First-principles data

Q: What does GGA-PBE give for HfTi4N5 [I4/m] (-0.8% uniaxial strain along [100])?
A: The volume is 10 Å³/atom.